When the gas-phase dissociative electron attachment e⁻ + TaCl4(OiPr) → TaCl4⁻ + OiPr is calculated with ωB97M-V//ωB97X-D3(BJ) (remark: not checked against measurements; a ground state's spin is unsure), the thermochemical threshold energy at 0 K is 2.20 eV. We ran PBE0-D3(BJ)//ωB97X-D3(BJ) on the loss of Br⁻ from InBrI on gas-phase electron attachment to leave neutral InI (remark: not checked against measurements) and found that its thermochemical threshold energy at 0 K is -1.62 eV. We ran r2SCAN-D4//ωB97X-D3(BJ) on the reaction SnOCl2(g) + e⁻ → SnCl2⁻(g) + O(g) (remark: not checked against measurements) and found that its thermochemical threshold energy at 0 K is 0.79 eV. When the loss of O⁻ from SbOCl3 on gas-phase electron attachment to leave neutral SbCl3 is calculated with CCSD(T)//ωB97X-D3(BJ) (remark: not checked against measurements), the thermochemical threshold energy at 0 K is 1.07 eV. When the gas-phase dissociative electron attachment e⁻ + AsH2(NEt2) → AsH(NEt2) + H⁻ is calculated with B2GP-PLYP-D3(BJ)//ωB97X-D3(BJ) (remark: not checked against measurements), the thermochemical threshold energy at 0 K is 2.20 eV. When the gas-phase dissociative ionization e⁻ + Zr(iPr)Cl3 → Zr(iPr)Cl2 + Cl⁺ + 2 e⁻ is calculated with r2SCAN-D4//ωB97X-D3(BJ) (remark: not checked against measurements), the thermochemical threshold energy at 0 K is 18.09 eV. We ran B2GP-PLYP-D3(BJ)//ωB97X-D3(BJ) on the gas-phase dissociative electron attachment e⁻ + CF2CFCF2 → CF2=C=CF2 + F⁻ (parent molecule: pentafluoroallyl radical) (remark: not checked against measurements) and found that its thermochemical threshold energy at 0 K is -0.75 eV. We ran ωB97M-V//ωB97X-D3(BJ) on the gas-phase dissociative electron attachment e⁻ + 2-C4F8 → CF3CFCFCF2 + F⁻ (parent molecule: (E)-octafluoro-2-butene) (remark: not checked against measurements) and found that its thermochemical threshold energy at 0 K is 1.51 eV. We ran r2SCAN-D4//ωB97X-D3(BJ) on the gas-phase DI process e⁻ + Co(CO)(NO) → 2e⁻ + Co(CO)⁺ + NO (remark: not checked against measurements) and found that its thermochemical threshold energy at 0 K is 9.88 eV. When the gas-phase ion-pair formation e⁻ + Hf(SiMe3)(OMe)3 → Hf(OMe)3⁺ + SiMe3⁻ + e⁻ is calculated with B2GP-PLYP-D3(BJ)//ωB97X-D3(BJ) (remark: not checked against measurements), the thermochemical threshold energy at 0 K is 8.00 eV. When the gas-phase dissociative ionization e⁻ + SiMe2(NHtBu) → SiMe2 + NHtBu⁺ (rearranged) + 2 e⁻ is calculated with r2SCAN-D4//ωB97X-D3(BJ) (remark: not checked against measurements), the thermochemical threshold energy at 0 K is 8.32 eV. When the gas-phase dissociative electron attachment e⁻ + SbCl2I → SbClI + Cl⁻ is calculated with ωB97M-V//ωB97X-D3(BJ) (remark: not checked against measurements), the thermochemical threshold energy at 0 K is -0.33 eV. We ran PBE0-D3(BJ)//ωB97X-D3(BJ) on the gas-phase dissociative ionization e⁻ + Zn(NHMe)2 → Zn(NHMe) + NHMe⁺ (rearranged) + 2 e⁻ (remark: not checked against measurements) and found that its thermochemical threshold energy at 0 K is 9.19 eV. When the gas-phase dissociative ionization e⁻ + HfCl3(OSiMe3) → HfCl3⁺ + OSiMe3 + 2 e⁻ is calculated with PBE0-D3(BJ)//ωB97X-D3(BJ) (remark: not checked against measurements), the thermochemical threshold energy at 0 K is 13.79 eV. When F⁺ fragment ion production via e⁻ + WH2F3 → WH2F2 + F⁺ + 2e⁻ in the gas phase is calculated with PBE0-D3(BJ)//ωB97X-D3(BJ) (remark: not checked against measurements; a ground state's spin is unsure), the thermochemical threshold energy at 0 K is 22.11 eV. When the reaction OsS3(g) + e⁻ → OsS2⁻(g) + S(g) is calculated with ωB97M-V//ωB97X-D3(BJ) (remark: not checked against measurements; includes a large, rough spin-orbit shift), the thermochemical threshold energy at 0 K is 1.64 eV. We ran B2GP-PLYP-D3(BJ)//ωB97X-D3(BJ) on the gas-phase dissociative electron attachment e⁻ + YEtCl2 → YEtCl + Cl⁻ (remark: not checked against measurements) and found that its thermochemical threshold energy at 0 K is 1.97 eV. When the gas-phase ion-pair formation e⁻ + GeHMeCl → GeHCl⁻ + CH3⁺ + e⁻ is calculated with CCSD(T)//ωB97X-D3(BJ) (remark: not checked against measurements), the thermochemical threshold energy at 0 K is 10.28 eV. We ran B2GP-PLYP-D3(BJ)//ωB97X-D3(BJ) on the dissociative (e,2e) ionization of gas-phase Co(CO)(NO)(PF3) to PF3⁺ and neutral Co(CO)(NO) (remark: not checked against measurements) and found that its thermochemical threshold energy at 0 K is 12.58 eV. When the gas-phase dissociative ionization e⁻ + ZrCl3(StBu) → ZrCl3⁺ + StBu + 2 e⁻ is calculated with r2SCAN-D4//ωB97X-D3(BJ) (remark: not checked against measurements), the thermochemical threshold energy at 0 K is 11.39 eV. When the gas-phase dissociative ionization e⁻ + MoCp(CO)2(NO) → MoCp(CO)2⁺ + NO + 2 e⁻ is calculated with ωB97M-V//ωB97X-D3(BJ) (remark: not checked against measurements; far from the other functionals; a ground state's spin is unsure), the thermochemical threshold energy at 0 K is 9.87 eV. When the gas-phase dissociative electron attachment e⁻ + Nb(NtBu)Br → NbBr + NtBu⁻ is calculated with B2GP-PLYP-D3(BJ)//ωB97X-D3(BJ) (remark: not checked against measurements), the thermochemical threshold energy at 0 K is 5.57 eV. We ran B2GP-PLYP-D3(BJ)//ωB97X-D3(BJ) on the gas-phase dissociative ionization e⁻ + GeCl3(OtBu) → GeCl2(OtBu) + Cl⁺ + 2 e⁻ (remark: not checked against measurements) and found that its thermochemical threshold energy at 0 K is 16.73 eV. When e + SnHCl3 → H + SnCl3+ + 2e (dissociative ionization, gas phase) is calculated with r2SCAN-D4//ωB97X-D3(BJ) (remark: not checked against measurements), the thermochemical threshold energy at 0 K is 11.56 eV.